First-principles data

According to PBEsol, a Mo substitutional on Ga in zinc-blende gallium phosphide (F-43m) (charge -1) (remark: from a small supercell, whose images affect the defect strongly) has a radial distance R of the 4 nearest P atoms from Mo of 2.31 angstrom and a spring constant along the Mo–P axis for each of the 4 nearest P atoms of 10.8 eV/Å².